Computed values

CeHfGe2O8 [I-4m2]
functional: DFT-r2SCAN
nearest-neighbour Ge–O distance: 1.74 angstrom
nearest-neighbour Hf–O distance: 2.15 angstrom
nearest-neighbour Ce–O distance: 2.24 angstrom

C12H16B2CaO6 [P-1, No. 2]
functional: r²SCAN+rVV10
hole eff. mass (a direction): 7.7 m_e
effective mass of holes at 6° to the b-axis: 21 m_e
hole effective mass at 6° from the normal to the ab plane: 48 m_e